Simulation summary

1. Cr4Ga in I4/m, (101) surface, 7.9 Å film: DFT (LDA) average DOS within approximately ±0.2 eV of the Fermi level 0.769 states/eV per atom
2. Al4CuIr3 in P4/mmm: DFT-r2SCAN average DOS within approximately ±0.2 eV of the Fermi level 0.192 states/eV per atom
3. Pd3Te2 in Cmcm, (100) surface, 7.8 Å film: BEEF-vdW (remark: doubtful) average DOS within approximately ±0.2 eV of the Fermi level 0.533 states/eV per atom
4. YScCu in P4/nmm: DFT-r2SCAN average DOS within approximately ±0.2 eV of the Fermi level 1.171 states/eV per atom
5. CaFeCoC2 in I-4m2: DFT (LDA) average DOS within approximately ±0.2 eV of the Fermi level 0.420 states/eV per atom
6. AlW2, thin film exposing the (11-20) face, ~13 Å thick ({110} of the parent cubic lattice), outermost Al replaced by Cu: DFT-HSE06 average DOS within approximately ±0.2 eV of the Fermi level 0.517 states/eV per atom
7. Zn6HfSc5, thin film exposing the (010) face, approximately 14 Å thick, {110} in cubic notation: HSEsol average DOS within approximately ±0.2 eV of the Fermi level 0.710 states/eV per atom
8. ZnRhSc2 (110) in Fm-3m, 6.9 Å thick film: r2SCAN+rVV10 average DOS within approximately ±0.2 eV of the Fermi level 0.728 states/eV per atom
9. AuCoHf2 (100) in P2_1/m, 10.0 Å thick film: DFT-HSE06 average DOS within approximately ±0.2 eV of the Fermi level 0.659 states/eV per atom
10. Sc2IrCo in Fm-3m, (110) surface, 6.7 Å film: DFT-r2SCAN average DOS within approximately ±0.2 eV of the Fermi level 0.715 states/eV per atom, spin polarization ratio near the Fermi energy -33.73 %, largest local magnetic moment (spin contribution) 1.535 Bohr magnetons
11. ordered Mg0.5Cd0.5Te (010) in C2/m, 10.5 Å thick film: DFT (LDA) (remark: doubtful) average DOS within approximately ±0.2 eV of the Fermi level 0.273 states/eV per atom
12. TiNb in P4/nmm, (110) surface, 6.9 Å film: DFT-r2SCAN average DOS within approximately ±0.2 eV of the Fermi level 1.557 states/eV per atom